We ran r2SCAN+rVV10 on the etch step *NbOF2 + *F → NbOF3(g) (the Nb is an adatom, and takes F from the terrace) on Nb(110) + 0.8 F nm⁻² (terrace) (1.23 nm² surface cell) (remark: the saddle may be that of another motion) and found that its atomic charge of the reacting F atom at the transition state from Bader analysis is -0.80 e.
We ran r2SCAN+rVV10 on the etch step *WO2F + *F → WO2F2(g) (the W is an adatom, and takes F from the terrace) on W(110) with 3.5 F per nm² on its terrace (1.13 nm² cell) (remark: other bonds change too; the saddle may be that of another motion) and found that its atomic charge of the reacting F atom at the transition state from Bader analysis is -0.69 e.